Computed values

Formula & Symmetry & Case & Method & Remark & Result & experiment \\
\hline
hexagonal CuSe (copper selenide) & #194 & (101̄0) surface, 6.7 Å thick film & LDA & doubtful: it includes the strain energy of another functional's geometry & surface energy 0.66 J m⁻² & - \\
Ti2WAl9 & P4/mmm & Ta substituting for Ti, 1 in 4 & GGA-PBEsol & - & near-Fermi-level density of states (DOS, window half-width ≈ 0.4 eV) 0.603 states/eV per atom & - \\
wurtzite BP & P63mc & (10-10) surface, 8.3 Å film & WC & - & ionization potential (IP) 4.96 eV & - \\
trigonal Ag₃IBr₂ & #164 & neutral Ag self-interstitial, 24-site supercell, all Δμ = 0 relative to the elemental phases & MACE-MPA-0 (machine-learned potential) & - & formation enthalpy 0.88 eV & - \\
rhombohedral Bi & - & (112̄0) surface, 6.9 Å thick film & LDA & - & calculated smallest direct gap 0.371 eV & bulk Bi (R-3m): smallest direct gap = 0.01 eV (semimetal, gap at L point, approximate) \\
monoclinic LiNiP₂O₇ & #5 & neutral vacant P site, supercell of 33 atoms & WC & - & near-Fermi-level density of states (DOS, window half-width ≈ 0.4 eV) 0.290 states/eV per atom; spin polarization near the Fermi level -32.07 %; total spin magnetic moment of the cell 3.898 μB; largest local magnetic moment (spin contribution) 1.574 μB & - \\
CsI & Fm-3m & (110) surface, 10.8 Å film & HSE06@PBE & - & calculated bandgap energy 4.47 eV & bulk CsI (Pm-3m): band gap = 6.4 eV (host lattice of activated phosphor) \\
monoclinic Cd₅SeTe₄ & #8 & P at the Te position (site 3 of 4), 1/12 substitution & MACE-MPA-0 (machine-learned potential) & - & ΔE_sub 0.86 eV & - \\
alpha-GeTe & - & (112̄0) surface, 16.6 Å thick film & PET-MAD-S 1.6 (machine-learned potential) & - & surface energy 0.34 J m⁻² & - \\
rhombohedral LiAgReI₆ (lithium silver rhenium iodide) & #146 & two-dimensional crystal, 1 layer thick & HSE06@PBE & - & EA 4.59 eV & - \\
rhombohedral NaInF₄ (sodium indium fluoride) & #166 & Ca at the In position, 1/4 substitution & PET-OMat-S (machine-learned potential) & - & ΔE_sub -1.29 eV & - \\
NaLiNb2O6 & R3 & neutral Li-on-Nb antisite (site 1 of 2), 40-atom cell, from the pure elements & GGA-PBEsol & - & formation enthalpy 12.25 eV & - \\